DFT results

At the an optimally tuned hybrid (PBE-based, with a spin-orbit correction) level, wurtzite TeZn [P63mc] shows a computed optimally tuned hybrid-functional separation between the lowest direct gap and the fundamental gap of 0.00 eV.